First-principles data

## α-cristobalite SiO2(101) surface with 4.9 single silanol groups per nm², band of the Si-O stretch of OH bonded to Hf and Si (mixed with the torsion of OH bonded to Si; 2 modes per cell) at the reacting site before the step Hf-O-H* + SiCl4 → Hf-O-SiCl3* + HCl (earlier: HfCl4 binds at O-H and loses Cl as HCl, then H2O replaces the grafted group's Cl with OH, releasing HCl (three times)), cell area 1.6 nm²
PBEsol results
average bond length for the stretching mode: 1.679 angstrom

## amorphous InGaZnO4 surface with 6.9 OH groups per nm², band of the Ga-O stretch of OH bonded to Ga (the higher in wavenumber of 2 such; one mode per cell) at the reacting site after the step O-ZrCl3* + H2O → O-ZrCl2(OH)* + HCl (earlier: ZrCl4 binds at O-H and loses Cl as HCl), cell area 1.2 nm²
PBEsol results
remark: one small patch, and a learned potential made the glass; other bonds also changed, which the equation doesn't show; the product may have lower forms
average bond length for the stretching mode: 1.783 angstrom